We ran rev-vdW-DF2 on adsorbed SiCl4 on Si-terminated TaSi2(10-12) carrying 6.5 pre-adsorbed Br per nm² (1.53 nm² cell) and found that its net Bader charge on the adsorbate is -0.01 e, its work function change on adsorption is -0.05 eV and its highest harmonic wavenumber of the adsorbate is 595 cm-1. We ran HSE06 ΔSCF on r2SCAN+rVV10 geometries on an O atom (bonded to S) of intact adsorbed MeSO3H on (-111)-oriented monoclinic ZrO2 after surface hydroxylation (4.5 × 10¹⁴ OH/cm² in bridging sites) (coverage 0.75 per nm²) (remark: not checked against measurements; at best metastable, as a reacted form is lower; a bond of the surface opens) and found that its core-level O 1s binding-energy shift (relative to O bonded to S in gaseous MeSO3H, 1.43 Å from its heavy neighbour) is -1.49 eV. We ran HSE06 on r2SCAN geometries on an O atom (bonded to 3 In and 2 Zn at 2.15 to 2.53 Å) in non-crystalline In-Zn oxide of metal composition In:Zn = 1:2 (defect-free, quenched sample 7) (remark: such values missed their lab check; a learned potential made the glass) and found that its quadrupole coupling C_Q of ¹⁷O is -1.76 MHz. We ran TASK on the nitrogen-vacancy–fluorine complex near the interface of Si3N4-capped polar GaN (1.5 Å into the amorphous Si3N4 from interface 1, the Ga face, (0001), of GaN against Si3N4) (remark: one site in one model; the defect moves or rebonds away from this site; the same calculation in HSE06 missed its lab check) and found that its transition level above valence band of GaN (+2/0) is 1.10 eV. When Mn_{Ga}–V_{N} in GaN (charge +1, spin 2, about Cs symmetry, nucleus: Mn with 3 N at 1.92 to 1.93 Å, part of the defect and with the most spin) is calculated with DD-PBE0 on HSE06 geometries, the net spin on the atom (in its Voronoi cell) is 3.805 electrons. We ran r2SCAN+rVV10 on a Cl atom (in Cl3Hf; bonded to Hf; Cl-Hf 2.34 Å) of reacted HfCl4 (split into Cl3Hf (on Hf and O) and Cl (on Hf)) on bare amorphous HfO2 substrate (coverage 0.84 per nm²) (remark: one small patch, and a learned potential made the glass; other products may be lower) and found that its height above the adsorbate-free surface's top heavy atom is 1.3 Å. We ran PBEsol + transition-state theory with r2SCAN vibrations on adsorbed atomic Mo on the Si-terminated surface of (112)-oriented C11b MoSi2 (top atoms shifted to the lowest form found in the cut's own cell) (remark: the same calculation in r2SCAN missed its lab check on pure metals' adatoms; a lower path may exist; may depend on the cell's size; uses lower magnetic states in which it wasn't relaxed; this form of the face wouldn't be stable in equilibrium; may not be converged with the cell's size) and found that its log10 of the surface mass-transport diffusivity δD in cm³/s at 100 °C (along [11-1], stoichiometric crystal) is -58.9, its log10 of the surface mass-transport diffusivity δD in cm³/s at 300 °C (along [11-1], stoichiometric crystal) is -41.2 and its log10 of the surface mass-transport diffusivity δD in cm³/s at 400 °C (along [11-1], stoichiometric crystal) is -36.3. We ran DFT-HSE06 on F_{O}–Ge_{Al} in corundum (Al2O3) (charge +1, spin 1/2, about C1 symmetry, nucleus: O with 3 Al at 1.86 to 1.96 Å and 1 Ge at 1.91 Å, 1.91 Å from the atom with the most spin) (remark: this charge is never the stable one) and found that its principal ¹⁷O hyperfine value (smallest in size) is -85.4 MHz, its principal ¹⁷O hyperfine value (middle in size) is -85.6 MHz, its principal ¹⁷O hyperfine value (largest in size) is -145 MHz and its core-polarization part of the isotropic ¹⁷O hyperfine coupling is 14.9 MHz. When a free-standing α-PbO2-type (Pbcn) TiO2(100) slab with 6 cation layers (indexed on a 4.5 × 5.5 × 4.9 Å cell, with 3 H2O taken up on each face per 27 Å² cell) is calculated with r2SCAN+rVV10 (remark: not checked against measurements), the effective coordination number in cation layer 1 (counted from the surface, mean of both faces) is 5.6, the effective coordination number in cation layer 2 (counted from the surface, mean of both faces) is 5.6 and the effective coordination number in cation layer 3 (counted from the surface, mean of both faces) is 5.6. When crystalline InP (F-43m) containing 6.25 N_P impurities per hundred P sites (1.2×10²¹ cm⁻³) (periodic array of neutral dopants, at the undoped r2SCAN+rVV10 lattice, no spin-orbit coupling) is calculated with LAK on r2SCAN geometries (remark: not checked against measurements), the dopant scattering potential for electrons (rms matrix element times cell volume, between states 1.07 Å⁻¹ apart and 0.81 eV from the band edge) is 140 eV Å³. We ran transition-state theory on r2SCAN+rVV10 on the reaction N-Zr(NH2)2(NMe2)* + NH3 → N-Zr(NH2)3* + HNMe2 (co-reactant's ligand exchange; following N-H* + Zr(NMe2)4 → N-Zr(NMe2)3* + HNMe2 and then N-Zr(NMe2)3* + NH3 → N-Zr(NH2)(NMe2)2* + HNMe2 and then N-Zr(NH2)(NMe2)2* + NH3 → N-Zr(NH2)2(NMe2)* + HNMe2; the grafted Zr is bonded to one N, one NH and one NH2 of the surface) on (0001) surface of β-Si3N4 covered with NH2 (6.0 nm⁻²) and NH (6.0 nm⁻²) (1.50 nm² cell) (remark: this method missed its lab check on barriers; the products lie above the transition state) and found that its log10 of the rate constant of crossing the barrier in s⁻¹ (from the adsorbed state, 300 °C) is 6.6 and its log10 of the rate constant of crossing the barrier in s⁻¹ (from the adsorbed state, 400 °C) is 7.5. When interstitial H in amorphous Sn-Zn oxide (Sn:Zn = 1:2) (154-atom sample no. 6) is calculated with HSE06 (relaxed in HSE06) (remark: a learned potential made the glass; not checked against measurements; the RPA puts such levels lower in energy), the transition level below conduction band (+1/-1, between each charge's most stable site, counting only the hydride at -1) is -0.70 eV and the transition level below conduction band (+1/-1, between each charge's most stable site) is -0.47 eV. We ran ωB97M-V/C-PCM//B3LYP-D4 on Si-C bond oxidation in Si(OH)2F-CH3 (cluster model of a low-k organosilicate) by peracetic acid, aqueous phase (3 further explicit waters, etchant at 1 mol/L, multistep oxidation) (remark: this method missed its lab check; in ωB97M-V/SMD it lies below a neighboring minimum, so is no barrier from that side) and found that its Gibbs energy of the first transition state relative to the separated reactants (Si-O forms and H transfer, 25 °C) is 72.2 kJ/mol. When V_O–2H complex near the interface of a-SiO2 on a-InGaZnO4 (2.2 Å into the amorphous InGaZnO4 from interface 2) is calculated with DFT-r2SCAN (remark: one site in one model; one charge is only metastable; the glass itself may hold the carrier; the passivant doesn't stay bonded at the defect; a nearby site is lower; a lower state of another sort isn't counted; includes a wider rearrangement of the stack; an unsure charge correction; the same calculation in HSE06 missed its lab check), the transition level above valence band of amorphous InGaZnO4 (+4/+2) is 1.91 eV. We ran DFT-HSE06 on Ge dangling bond back-bonded to three Ge atoms, plus added F, near the nitrided GeO2/Ge(001) interface (0.9 Å into the Ge from interface 2) (remark: one site in one model; one charge is only metastable; a lower structure may be missing; this method missed its lab check) and found that its transition level above valence band of Ge (0/-2) is 1.63 eV. When intact adsorbed Me2NNH2 on low-cristobalite SiO2 (101) facet terminated by single silanols at 4.9/nm² (coverage 0.61 per nm²) is calculated with r2SCAN on r2SCAN+rVV10 geometries, the shift of the vacuum level by the adsorbate (relative to the adsorbate-free surface) is -0.84 eV. We ran rev-vdW-DF2 on the reaction CH3CH2I* → C2H5* + I* on Ru(0001) precovered with 1.9 (Cp) per nm² (1.59 nm² cell) (remark: this method missed its lab check on clean surfaces' barriers; the clean surface's cell may differ in width; further bonds break past the saddle) and found that its energy of the transition state less that on the clean surface, both relative to the gas is 0.17 eV. We ran DFT-r2SCAN on the cubic AlAs (111) surface (F-43m) (19.7 Å slab, with a stepped cut in a cell of 8.03 × 8.03 Å at 60°, on one of the slab's two faces, for the Al atom 0.13 Å below the outermost atom) (remark: may depend on the slab's thickness) and found that its Bader charge is 1.89 e and its shortest Al-As distance is 2.388 Å. We ran harmonic transition-state theory on r2SCAN+rVV10//rev-vdW-DF2 on the reaction SiHCl3* → SiHCl2* + Cl* on Ni-terminated δ-Ni2Si(100) (axes b < a < c) precovered with 5.7 CO per nm² (1.05 nm² cell) (remark: the same calculation in rev-vdW-DF2 missed its lab check on clean surfaces' barriers; the layer rearranges into a higher form than its reference, and a lower one may exist; it may split as it lands; the saddle has no imaginary mode on a rigid slab; the barrier may be too low, as DFT didn't follow the whole path) and found that its log10 of the forward rate constant in s⁻¹ (200 °C) is 7.3, its log10 of the forward rate constant in s⁻¹ (300 °C) is 8.2 and its log10 of the forward rate constant in s⁻¹ (400 °C) is 8.8. We ran rev-vdW-DF2 on Ir in place of one N atom in the top plane of the TiN(100) surface (Ir relaxes off the site) (remark: run without spin, though it may be magnetic) and found that its height of Ir above the clean surface's top atoms is 1.11 Å, its displacement of Ir from the lattice site is 1.11 Å, its distance from Ir to the nearest Ti is 2.54 Å, its Bader charge of Ir is -1.28 e and its largest displacement of a host atom is 0.12 Å. We ran PBEsol on r2SCAN geometries on one additional Ir atom in a low-density amorphous SiO2 network (charge 0, mean over cells' lowest sites) (remark: not checked against measurements; the glass is a bond-switching model) and found that its solution energy (against bulk Ir) is 4.97 eV and its solution energy (against a free Ir atom) is -3.41 eV. We ran binary-encounter-Bethe (BEB) theory on G0W0 levels//ωB97X-D3(BJ) on gaseous Ni(C2H4)(CO)3 (name: tricarbonyl(ethylene)nickel) (remark: not checked against measurements) and found that its total electron-impact ionization cross section at 50 eV is 16.1 Å², its total electron-impact ionization cross section at 70 eV is 17.9 Å², its total electron-impact ionization cross section at 100 eV is 18.4 Å², its total electron-impact ionization cross section at 200 eV is 16.2 Å², its total electron-impact ionization cross section at 500 eV is 10.4 Å² and its total electron-impact ionization cross section at 1000 eV is 6.62 Å². We ran DFT-r2SCAN on an interstitial Ir atom in a-SiO2 with an OH:Si ratio of 1:6 (charge 0, mean over cells' lowest sites) (remark: not checked against measurements; the glass is a bond-switching model) and found that its solution energy (against bulk Ir) is 4.02 eV and its solution energy (against a free Ir atom) is -3.08 eV. We ran r2SCAN-D4//ωB97X-D3(BJ) on a gas-phase ligand-exchange intermediate (reactants PtH(CH3)(CO)2 + SiH4, products PtH2(CO)2 + SiH3CH3) (singlet, whose only reacting bonds are the old Pt-C and the new Pt-H) (remark: not checked against measurements) and found that its enthalpy at 298 K relative to the separated reactants is 1.7 kJ/mol.